Simulation summary

DFT-PBE gives the (10-10) wurtzite MgO surface (d_slab = 8.6 Å) an ionization potential (IP) of 5.4 eV. In experiments on MgO (Fm-3m), the ionisation energy is 6.7 eV (MIES). DFT-PBEsol gives the (100) Mg5Se2Te3 surface (C2/m) (d_slab = 18.3 Å) an ionization potential (IP) of 5.2 eV.